Simulation summary

lanthanum yttrium niobium oxide (LaYNb2O8) [I-4], at the lattice parameters of LaScNb2O8
functional: DFT (PBE)
remark: doubtful
electron effective mass: 3.61 m_0

GaB5N3P3 [P-6m2], pressure: 1.5 GPa
functional: rev-vdW-DF2
electron effective mass: 0.36 m_0

yttrium niobium oxide (Y3NbO7) [Cmcm]
functional: DFT (PBE)
remark: doubtful
electron effective mass: 1.63 m_0

strontium calcium tin oxide (SrCaSn2O6) [Fm-3m], pressure: 2.5 GPa
functional: DFT (PBEsol)
electron effective mass: 0.22 m_0

ordered MoS1.75Se0.25 [P3m1], pressure: 4 GPa
functional: PBE+D3(BJ)
electron effective mass: 0.54 m_0

ordered Si0.5Ge2.5N4 [I-4], +1% (001) biaxial strain
functional: r2SCAN meta-GGA
electron effective mass: 0.24 m_0

perovskite LaYO3
functional: DFT (PBE)
electron effective mass: 2.26 m_0

scandium chloride (ScCl3), two-dimensional structure
functional: DFT (PBE)
electron effective mass: 4.47 m_0

GaAl3As3Sb [Cm], +1.5% [001]/[010] shear strain
functional: PBE+D3(BJ)
remark: doubtful
electron effective mass: 0.28 m_0

MgGeO2 [P4/nmm]
functional: rev-vdW-DF2
electron effective mass: 0.44 m_0

ordered AlP0.6As0.4 [I-4m2]
functional: mBJ
remark: doubtful
electron effective mass: 0.43 m_0

indium scandium oxide (In3ScO6) [R3], at the lattice parameters of In3GaO6
functional: DFT (PBE)
electron effective mass: 0.27 m_0

ordered Sn0.25Ge0.75Se [Pm], +3.38% [010]/[001] shear strain
functional: LAK
electron effective mass: 0.24 m_0

Hf3TiO8 [I-42m], +1.2% uniaxial strain along [110]
functional: r2SCAN meta-GGA
remark: doubtful
electron effective mass: 2.87 m_0

BaSrMg4Bi4 [P-3m1], -1.2% uniaxial strain along [1-100]
functional: DFT (PBEsol)
electron effective mass: 0.03 m_0

ordered Sc0.5In0.5N [P4/mmm]
functional: r2SCAN meta-GGA
electron effective mass: 0.13 m_0